DFT results

## Er3Si5 on Si(110), with segregated P
r2SCAN results
interface energy: 0.25 J/m²